Computed values

| compound | case | functional | result |
|---|---|---|---|
| the intermediate in the aqueous oxidation of the Si-Ge bond of Si(OH)3-Ge(GeH3)3 (a cluster model of SiGe) by H2O2 | 3 further explicit waters, etchant at 1 mol/L, multistep oxidation; at this point: adduct | ωB97M-V/SMD//B3LYP-D4 | Si-Ge Wiberg bond order (bond to the leaving group) 0.78; intrinsic atomic orbital charge on the central Si 1.59 e; intrinsic atomic orbital charge on the leaving Ge -0.23 e |
| second transition state in the aqueous oxidation of the Si-Ge bond of SiH2-Ge on an edge of a ten-atom cage cut from silicon and capped with H, as on a (100) face, with Si elsewhere (a cluster model of SiGe) by H2O2 | 3 further explicit waters, etchant at 1 mol/L, multistep oxidation; at this point: Ge-O forms, Si-Ge breaks, O-O breaks and 2 H transfers | ωB97M-V/SMD//B3LYP-D4 | Si-Ge Wiberg bond order (bond to the leaving group) 0.64; intrinsic atomic orbital charge on the central Si 0.62 e; intrinsic atomic orbital charge on the leaving Ge -0.21 e |
| first transition state in the aqueous cleavage of the Si-Ge bond of SiH-Ge at a corner of a ten-atom cage cut from silicon and capped with H, as on a (111) face, with Si elsewhere (a cluster model of SiGe) by HF | 3 further explicit waters, etchant at 1 mol/L, associative path; at this point: Si-F forms and H transfer | ωB97M-V/SMD//B3LYP-D4 | Si-Ge Wiberg bond order (bond to the leaving group) 0.66; intrinsic atomic orbital charge on the central Si 0.47 e; intrinsic atomic orbital charge on the leaving Ge -0.14 e; Si-F Wiberg bond order (forming bond) 0.32 |
| the first intermediate in the aqueous cleavage of the Si-Ge bond of SiF3-Ge(GeH3)3 (a cluster model of SiGe) by OH⁻ | 3 further explicit waters, etchant at 1 mol/L, associative path; at this point: adduct | ωB97M-V/SMD//B3LYP-D4 | Si-Ge Wiberg bond order (bond to the leaving group) 0.82; intrinsic atomic orbital charge on the central Si 1.72 e; intrinsic atomic orbital charge on the leaving Ge -0.24 e; Si-O Wiberg bond order (new bond) 0.70 |